Calculated properties

Within r²SCAN, Sr2Zn3In5 (P-4m2) is found to have an electrons per atom (filled shells, Zn 3d) of 10, a band centre from the Fermi level (filled shells, Zn 3d) of -7.41 eV, an electrons per atom (filled shells, In 5s) of 1.3, a band centre from the Fermi level (filled shells, In 5s) of -5.61 eV, an electrons per atom (filled shells, In 5p) of 2.5 and a band centre from the Fermi level (filled shells, In 5p) of -2.79 eV. Within r²SCAN+rVV10, InNa3Rb2I6 (C2/m, No. 12) is found to have an electrons per atom (filled shells, Rb 4p) of 6.0, a band centre from the valence band top (filled shells, Rb 4p) of -10.54 eV, an electrons per atom (filled shells, In 5s) of 2.0, a band centre from the valence band top (filled shells, In 5s) of -2.75 eV, an electrons per atom (filled shells, In 5p) of 1.0 and an electrons per atom (filled shells, I 5p) of 5.6. Re2W3Ba8O24 (R-3m, No. 166) was studied in r²SCAN, where its electrons per atom (filled shells, O 2p) equals 4.9 and its band centre from the Fermi level (filled shells, O 2p) equals -3.77 eV. Within r²SCAN, Au5Ba4Ge3 (Cm, No. 8) is found to have an electrons per atom (filled shells, Ge 4p) of 3.5 and a band centre from the Fermi level (filled shells, Ge 4p) of -2.34 eV. Zn2PtPdLa (Imm2, No. 44) was studied in r²SCAN, where its electrons per atom (filled shells, La 5d) equals 2.3, its band centre from the Fermi level (filled shells, La 5d) equals -2.75 eV, its electrons per atom (filled shells, La 4f) equals 0.2, its band centre from the Fermi level (filled shells, La 4f) equals -2.21 eV, its electrons per atom (filled shells, Pd 4d) equals 9.5 and its band centre from the Fermi level (filled shells, Pd 4d) equals -2.90 eV. Within r²SCAN, In2Ni9Fe (P4/mmm, No. 123) is found to have an electrons per atom (filled shells, Fe 3d) of 6.6, a band centre from the Fermi level (filled shells, Fe 3d) of -3.60 eV, an electrons per atom (filled shells, Ni 3d) of 8.8, a band centre from the Fermi level (filled shells, Ni 3d) of -1.98 eV, an electrons per atom (filled shells, In 5s) of 1.3 and a band centre from the Fermi level (filled shells, In 5s) of -6.74 eV. HfInRbCl6 (P-31c, No. 163) was studied in r²SCAN+rVV10, where its electrons per atom (filled shells, Cl 3p) equals 5.5 and its band centre from the valence band top (filled shells, Cl 3p) equals -2.56 eV. NbBa3P4 (Pnma, No. 62) was studied in r²SCAN+rVV10, where its electrons per atom (filled shells, Ba 5p) equals 6.0, its band centre from the Fermi level (filled shells, Ba 5p) equals -13.71 eV, its electrons per atom (filled shells, Nb 4d) equals 4.3, its band centre from the Fermi level (filled shells, Nb 4d) equals -2.88 eV, its electrons per atom (filled shells, P 3p) equals 4.2 and its band centre from the Fermi level (filled shells, P 3p) equals -2.58 eV. Within r²SCAN, WZnMg2N4 (I-42m, No. 121) is found to have an electrons per atom (filled shells, Zn 3d) of 10, a band centre from the valence band top (filled shells, Zn 3d) of -5.36 eV, an electrons per atom (filled shells, W 5d) of 3.5, a band centre from the valence band top (filled shells, W 5d) of -3.46 eV, an electrons per atom (filled shells, N 2p) of 4.6 and a band centre from the valence band top (filled shells, N 2p) of -2.19 eV. Within r²SCAN+rVV10, Au2RuF8 (P-1) is found to have an electrons per atom (filled shells, Au 5d) of 9.2, a band centre from the Fermi level (filled shells, Au 5d) of -3.13 eV, an electrons per atom (filled shells, Ru 4d) of 5.3, a band centre from the Fermi level (filled shells, Ru 4d) of -5.23 eV, an electrons per atom (filled shells, F 2p) of 5.5 and a band centre from the Fermi level (filled shells, F 2p) of -4.84 eV. Within r²SCAN, LaMoO4F (lanthanum fluoride molybdate) (P21/c, No. 14) is found to have an electrons per atom (filled shells, La 5d) of 1.0, a band centre from the valence band top (filled shells, La 5d) of -2.60 eV, an electrons per atom (filled shells, La 4f) of 0.2, a band centre from the valence band top (filled shells, La 4f) of -1.65 eV, an electrons per atom (filled shells, Mo 4d) of 3.4 and a band centre from the valence band top (filled shells, Mo 4d) of -3.40 eV. Zr2MnGa2 (P4/mbm) was studied in r²SCAN, where its electrons per atom (filled shells, Ga 4p) equals 2.5 and its band centre from the Fermi level (filled shells, Ga 4p) equals -2.56 eV. Within r²SCAN+rVV10, Sc3Sb2Te (Immm) is found to have an electrons per atom (filled shells, Te 5s) of 1.7, a band centre from the Fermi level (filled shells, Te 5s) of -12.68 eV, an electrons per atom (filled shells, Te 5p) of 4.7 and a band centre from the Fermi level (filled shells, Te 5p) of -4.30 eV. GaCu2Ni9 (P4/mmm, No. 123) was studied in r²SCAN, where its electrons per atom (filled shells, Ni 3d) equals 8.9, its band centre from the Fermi level (filled shells, Ni 3d) equals -1.96 eV, its electrons per atom (filled shells, Cu 3d) equals 9.7, its band centre from the Fermi level (filled shells, Cu 3d) equals -3.11 eV, its electrons per atom (filled shells, Ga 4s) equals 1.3 and its band centre from the Fermi level (filled shells, Ga 4s) equals -7.75 eV. qtz-C8H4F6N4Zn was studied in r²SCAN+rVV10, where its electrons per atom (filled shells, Zn 3d) equals 9.9, its band centre from the valence band top (filled shells, Zn 3d) equals -4.80 eV, its electrons per atom (filled shells, C 2p) equals 2.3, its band centre from the valence band top (filled shells, C 2p) equals -5.20 eV, its electrons per atom (filled shells, N 2p) equals 3.7 and its band centre from the valence band top (filled shells, N 2p) equals -4.25 eV. YLaSb (I4/mmm, No. 139) was studied in r²SCAN+rVV10, where its electrons per atom (filled shells, La 5d) equals 2.5, its band centre from the Fermi level (filled shells, La 5d) equals -1.63 eV, its electrons per atom (filled shells, La 4f) equals 0.2, its band centre from the Fermi level (filled shells, La 4f) equals -1.14 eV, its electrons per atom (filled shells, Y 4d) equals 2.0 and its band centre from the Fermi level (filled shells, Y 4d) equals -1.95 eV. Within r²SCAN+rVV10, C10H8Br4Cu2S8 (P21/c, No. 14) is found to have an electrons per atom (filled shells, Br 4p) of 5.6 and a band centre from the Fermi level (filled shells, Br 4p) of -2.34 eV. Within r²SCAN+rVV10, BaBAsS4 (Pnma, No. 62) is found to have an electrons per atom (filled shells, S 3p) of 4.7 and a band centre from the valence band top (filled shells, S 3p) of -2.23 eV. AgCuCa4N2 (Amm2, No. 38) was studied in r²SCAN, where its electrons per atom (filled shells, Cu 3d) equals 9.9, its band centre from the Fermi level (filled shells, Cu 3d) equals -2.48 eV, its electrons per atom (filled shells, Ag 4d) equals 9.9, its band centre from the Fermi level (filled shells, Ag 4d) equals -5.01 eV, its electrons per atom (filled shells, N 2p) equals 4.8 and its band centre from the Fermi level (filled shells, N 2p) equals -1.68 eV. Within r²SCAN, InAuCu2 (Pmmn, No. 59) is found to have an electrons per atom (filled shells, Cu 3d) of 9.8, a band centre from the Fermi level (filled shells, Cu 3d) of -3.03 eV, an electrons per atom (filled shells, Au 5d) of 9.7, a band centre from the Fermi level (filled shells, Au 5d) of -5.22 eV, an electrons per atom (filled shells, In 5s) of 1.3 and a band centre from the Fermi level (filled shells, In 5s) of -6.46 eV. Sn2Au6Si (P21/c, No. 14) was studied in r²SCAN, where its electrons per atom (filled shells, Au 5d) equals 9.7, its band centre from the Fermi level (filled shells, Au 5d) equals -4.94 eV, its electrons per atom (filled shells, Sn 5s) equals 1.8, its band centre from the Fermi level (filled shells, Sn 5s) equals -7.01 eV, its electrons per atom (filled shells, Sn 5p) equals 2.6 and its band centre from the Fermi level (filled shells, Sn 5p) equals -3.76 eV. Within r²SCAN+rVV10, C9H16O4 (C2/c, No. 15) is found to have an electrons per atom (filled shells, C 2p) of 2.8, a band centre from the valence band top (filled shells, C 2p) of -3.72 eV, an electrons per atom (filled shells, H 1s) of 0.7, a band centre from the valence band top (filled shells, H 1s) of -4.06 eV, an electrons per atom (filled shells, O 2p) of 4.7 and a band centre from the valence band top (filled shells, O 2p) of -3.27 eV. SrCdInGa2 (I-4m2) was studied in r²SCAN, where its electrons per atom (filled shells, Ga 4s) equals 1.2, its band centre from the Fermi level (filled shells, Ga 4s) equals -6.70 eV, its electrons per atom (filled shells, Ga 4p) equals 2.8 and its band centre from the Fermi level (filled shells, Ga 4p) equals -2.70 eV. Ga4Ir2Sc (R-3m, No. 166) was studied in r²SCAN, where its electrons per atom (filled shells, Sc 3d) equals 2.0, its band centre from the Fermi level (filled shells, Sc 3d) equals -2.66 eV, its electrons per atom (filled shells, Ir 5d) equals 8.1, its band centre from the Fermi level (filled shells, Ir 5d) equals -2.95 eV, its electrons per atom (filled shells, Ga 4s) equals 1.1 and its band centre from the Fermi level (filled shells, Ga 4s) equals -7.16 eV.